Computed values

monoclinic Zn4Pd3Mg2 (C2/m, #12) was studied in r²SCAN, where its ⟨q_Bader⟩(Mg) equals 1.59 e, its ⟨q_Bader⟩(Pd) equals -1.02 e and its ⟨q_Bader⟩(Zn) equals -0.03 e. Within r²SCAN, LaMg4Ag2 (P42/mnm) is found to have a La 5d PDOS per atom integrated over occupied states of 2.6, a band center ε_5d − EF of occupied La states of -1.62 eV, a La 4f PDOS per atom integrated over occupied states of 0.1, a band center ε_4f − EF of occupied La states of -1.37 eV, an Ag 4d PDOS per atom integrated over occupied states of 9.8 and a band center ε_4d − EF of occupied Ag states of -5.33 eV. Within r2SCAN+rVV10, orthorhombic LaCa2Se3 (Immm, #71) is found to have a 3d-projected local density of states at the Fermi level per eV per calcium atom of 0.29, a 5d-projected local density of states at the Fermi level per eV per lanthanum atom of 1.07, a 4f-projected local density of states at the Fermi level per eV per lanthanum atom of 0.12 and a 4p-projected local density of states at the Fermi level per eV per selenium atom of 0.045. Within r²SCAN, tetragonal Pt5Nb4Mg (P4/mmm, #123) is found to have a compression modulus of 217 GPa. tetragonal Zr2Sb (I4/mmm, #139) was studied in r²SCAN, where its bare conduction-electron plasma energy Ep equals 3.65 eV, its smallest principal value of unscreened ħω_p equals 2.54 eV, its lowest plasmon frequency equals 17.51 eV, its plasmonic FOM (−Re ε/Im ε) at 633 nm equals 0.21, its solar absorptance of an opaque sample equals 45 % and its visible light transmission (VLT) through a 10 nm film equals 33 %. Within r²SCAN, monoclinic Pd3NiTi2ZrAs4 (Pm, #6) is found to have a ρλ product along the least favorable axis of 260 ×10⁻¹⁶ Ω m². Within r²SCAN, tetragonal Pt3SrGe (P4/nmm, #129) is found to have a CIELAB lightness L* of 83, a color coordinate a* of -1, a b* of 4 and a colour coordinate C* (CIELAB) of 5. Within r²SCAN, orthorhombic RhBaOF4 (Pbcm, #57) is found to have a site-resolved magnetic moment (Rh) of 0.48 Bohr magnetons and a site-resolved magnetic moment (O) of 0.29 Bohr magnetons.